Q: What does DFT-r2SCAN give for Ca2ScPd5Zn2 (#127)?
A: The bare Drude plasma energy is 3.96 eV, the lowest principal unscreened plasma frequency is 3.32 eV, the energy of the lowest plasmon mode is 9.17 eV, the localized surface plasmon resonance quality factor −ε1/ε2 at 633 nm is 0.53, the percentage of solar radiation absorbed by an opaque slab is 35 % and the VLT (10 nm film) is 35 %.

Q: What does DFT-r2SCAN give for Cr3Rh3Ir2 (#71)?
A: The bare Drude plasma energy is 4.66 eV, the lowest principal unscreened plasma frequency is 3.77 eV, the localized surface plasmon resonance quality factor −ε1/ε2 at 633 nm is 0.23, the percentage of solar radiation absorbed by an opaque slab is 31 %, the VLT (10 nm film) is 12 % and the spectral extent of optical hyperbolicity is 0.00 eV.

Task: estimate the DFT-r2SCAN result for Ca2Rh5B2Sb (#127).
Answer: bare Drude plasma energy 2.83 eV, lowest principal unscreened plasma frequency 2.56 eV, energy of the lowest plasmon mode 12.73 eV, percentage of solar radiation absorbed by an opaque slab 49 %, VLT (10 nm film) 26 % and spectral extent of optical hyperbolicity 0.00 eV

Q: What does DFT-r2SCAN give for Y3Pd4P4 (#71)?
A: The bare Drude plasma energy is 3.00 eV, the lowest principal unscreened plasma frequency is 2.32 eV, the energy of the lowest plasmon mode is 16.75 eV, the percentage of solar radiation absorbed by an opaque slab is 55 %, the VLT (10 nm film) is 32 % and the spectral extent of optical hyperbolicity is 0.00 eV.

Q: What does DFT-r2SCAN give for Pd5Ga6 (Immm)?
A: The bare Drude plasma energy is 4.91 eV, the lowest principal unscreened plasma frequency is 4.50 eV, the energy of the lowest plasmon mode is 13.47 eV, the localized surface plasmon resonance quality factor −ε1/ε2 at 633 nm is 0.54, the percentage of solar radiation absorbed by an opaque slab is 34 % and the VLT (10 nm film) is 29 %.

Q: What does DFT-r2SCAN give for Ca2Ni3ZnSi4 (#115)?
A: The bare Drude plasma energy is 5.22 eV, the lowest principal unscreened plasma frequency is 4.21 eV, the energy of the lowest plasmon mode is 16.23 eV, the localized surface plasmon resonance quality factor −ε1/ε2 at 633 nm is 0.52, the percentage of solar radiation absorbed by an opaque slab is 37 % and the VLT (10 nm film) is 40 %.

Q: What does DFT-r2SCAN give for V2RhPd2 (I4/mmm)?
A: The bare Drude plasma energy is 4.10 eV, the lowest principal unscreened plasma frequency is 2.42 eV, the energy of the lowest plasmon mode is 10.04 eV, the localized surface plasmon resonance quality factor −ε1/ε2 at 633 nm is 0.17, the percentage of solar radiation absorbed by an opaque slab is 34 % and the VLT (10 nm film) is 13 %.

Q: What does DFT-r2SCAN give for ZrIr (Cmcm)?
A: The bare Drude plasma energy is 4.65 eV, the lowest principal unscreened plasma frequency is 3.37 eV, the energy of the lowest plasmon mode is 15.37 eV, the percentage of solar radiation absorbed by an opaque slab is 42 %, the VLT (10 nm film) is 19 % and the spectral extent of optical hyperbolicity is 0.00 eV.

Q: What does DFT-r2SCAN give for Zr3Al3N (#227)?
A: The bare Drude plasma energy is 2.44 eV, the energy of the lowest plasmon mode is 16.91 eV, the percentage of solar radiation absorbed by an opaque slab is 46 %, the VLT (10 nm film) is 27 % and the average interband ε₂ between 800 and 2500 nm is 37.

Task: estimate the DFT-r2SCAN result for Y5S6 (C2/m).
Answer: bare Drude plasma energy 4.38 eV, lowest principal unscreened plasma frequency 3.90 eV, energy of the lowest plasmon mode 2.18 eV, width Δ(ħω) of the transparency band above the plasmon 1.17 eV, localized surface plasmon resonance quality factor −ε1/ε2 at 633 nm 1.1 and percentage of solar radiation absorbed by an opaque slab 48 %

Task: estimate the r²SCAN+rVV10 result for Ti3IrS8 (#166).
Answer: bare Drude plasma energy 2.52 eV, lowest principal unscreened plasma frequency 0.33 eV, energy of the lowest plasmon mode 7.45 eV, percentage of solar radiation absorbed by an opaque slab 65 %, VLT (10 nm film) 43 % and spectral extent of optical hyperbolicity 0.27 eV

Q: What does DFT-r2SCAN give for LaAu11Ga (C2/m)?
A: The bare Drude plasma energy is 4.44 eV, the lowest principal unscreened plasma frequency is 3.79 eV, the localized surface plasmon resonance quality factor −ε1/ε2 at 633 nm is 0.66, the percentage of solar radiation absorbed by an opaque slab is 33 %, the VLT (10 nm film) is 32 % and the spectral extent of optical hyperbolicity is 0.00 eV.

Q: What does DFT-r2SCAN give for Ca3Au3Ga8 (C2/m)?
A: The bare Drude plasma energy is 4.10 eV, the lowest principal unscreened plasma frequency is 3.53 eV, the energy of the lowest plasmon mode is 13.33 eV, the localized surface plasmon resonance quality factor −ε1/ε2 at 633 nm is 0.46, the percentage of solar radiation absorbed by an opaque slab is 33 % and the VLT (10 nm film) is 21 %.

Q: What does DFT-r2SCAN give for B2 ZrPd (Pm-3m)?
A: The bare Drude plasma energy is 6.64 eV, the energy of the lowest plasmon mode is 2.56 eV, the width Δ(ħω) of the transparency band above the plasmon is 0.00 eV, the localized surface plasmon resonance quality factor −ε1/ε2 at 633 nm is 1.5, the percentage of solar radiation absorbed by an opaque slab is 34 % and the VLT (10 nm film) is 56 %.

Task: estimate the DFT-r2SCAN result for V2CuGa (#47).
Answer: bare Drude plasma energy 3.76 eV, lowest principal unscreened plasma frequency 3.07 eV, energy of the lowest plasmon mode 16.99 eV, percentage of solar radiation absorbed by an opaque slab 46 %, VLT (10 nm film) 15 % and spectral extent of optical hyperbolicity 0.00 eV

Task: estimate the DFT-r2SCAN result for AgNiTe (#216).
Answer: bare Drude plasma energy 5.01 eV, energy of the lowest plasmon mode 14.59 eV, percentage of solar radiation absorbed by an opaque slab 50 %, VLT (10 nm film) 41 % and average interband ε₂ between 800 and 2500 nm 12

Task: estimate the DFT-r2SCAN result for YHfNi2As2 (#194).
Answer: bare Drude plasma energy 3.05 eV, lowest principal unscreened plasma frequency 2.90 eV, energy of the lowest plasmon mode 17.45 eV, percentage of solar radiation absorbed by an opaque slab 56 %, VLT (10 nm film) 30 % and spectral extent of optical hyperbolicity 0.00 eV

Task: estimate the DFT-r2SCAN result for Y5MgCu4 (P4/mmm).
Answer: bare Drude plasma energy 4.25 eV, lowest principal unscreened plasma frequency 3.65 eV, energy of the lowest plasmon mode 11.98 eV, localized surface plasmon resonance quality factor −ε1/ε2 at 633 nm 0.43, percentage of solar radiation absorbed by an opaque slab 40 % and VLT (10 nm film) 42 %

Q: What does DFT-r2SCAN give for Sr4PdIn3 (Pmm2)?
A: The bare Drude plasma energy is 3.09 eV, the lowest principal unscreened plasma frequency is 1.46 eV, the energy of the lowest plasmon mode is 9.96 eV, the localized surface plasmon resonance quality factor −ε1/ε2 at 633 nm is 0.62, the percentage of solar radiation absorbed by an opaque slab is 43 % and the VLT (10 nm film) is 42 %.

Task: estimate the DFT-r2SCAN result for Zr2Zn3Ga3 (#47).
Answer: bare Drude plasma energy 5.25 eV, lowest principal unscreened plasma frequency 4.77 eV, energy of the lowest plasmon mode 14.98 eV, percentage of solar radiation absorbed by an opaque slab 47 %, VLT (10 nm film) 18 % and spectral extent of optical hyperbolicity 0.00 eV

Task: estimate the DFT-r2SCAN result for La3Ni2RhSn3 (#189).
Answer: bare Drude plasma energy 2.65 eV, lowest principal unscreened plasma frequency 2.29 eV, energy of the lowest plasmon mode 13.71 eV, percentage of solar radiation absorbed by an opaque slab 48 %, VLT (10 nm film) 20 % and spectral extent of optical hyperbolicity 0.00 eV

Task: estimate the DFT-r2SCAN result for HfRu2RhB (#123).
Answer: bare Drude plasma energy 3.99 eV, lowest principal unscreened plasma frequency 3.33 eV, energy of the lowest plasmon mode 13.47 eV, percentage of solar radiation absorbed by an opaque slab 51 %, VLT (10 nm film) 24 % and spectral extent of optical hyperbolicity 0.00 eV

Task: estimate the DFT-r2SCAN result for Y2NiSn (#11).
Answer: bare Drude plasma energy 2.39 eV, lowest principal unscreened plasma frequency 1.28 eV, energy of the lowest plasmon mode 13.63 eV, localized surface plasmon resonance quality factor −ε1/ε2 at 633 nm 0.05, percentage of solar radiation absorbed by an opaque slab 47 % and VLT (10 nm film) 30 %

Q: What does DFT-r2SCAN give for YMgNi2Ge2 (P-3m1)?
A: The bare Drude plasma energy is 5.21 eV, the lowest principal unscreened plasma frequency is 3.98 eV, the energy of the lowest plasmon mode is 16.25 eV, the localized surface plasmon resonance quality factor −ε1/ε2 at 633 nm is 0.14, the percentage of solar radiation absorbed by an opaque slab is 45 % and the VLT (10 nm film) is 41 %.